Calculated properties

Ag2CdSiTe4 [No. 39] by PBE0 (remark: doubtful: it includes the strain energy of another functional's geometry) → total energy with respect to the I-42m-ordered phase 95.14 meV/atom
SnCu3O4 [No. 38] by RPA@r2SCAN (remark: doubtful: it includes the strain energy of another functional's geometry) → total energy with respect to the I-42m-ordered phase 36.66 meV/atom
MgLi2SiS4 [No. 39] by DFT (PBEsol) → total energy with respect to the I-42m-ordered phase 150.4 meV/atom
AgCuAl2Se4 [Amm2] by DFT (PBEsol) (remark: doubtful: it relaxed to a cell whose proportions differ from the given one's by over 8%) → total energy with respect to the I-42m-ordered phase 9.607 meV/atom